First-principles data

crystal & symmetry & theory & E_form [eV/atom] \\
\hline
Zr2PtGe2 & C2/m & r2SCAN & -0.96 \\